DFT results

Formula, Symmetry, Theory, Result
KSb5S8, Pc, r²SCAN+rVV10, m_e* 1.20 m_e
C17H11Cl2N3O, P-1, r²SCAN+rVV10 shifted to the HSE06 gap, refractive index n at 45° from [100] (λ = 589 nm) 1.68; refractive index n at 20° from [010] (λ = 589 nm) 1.88; n(589 nm) at 44° from c 2.37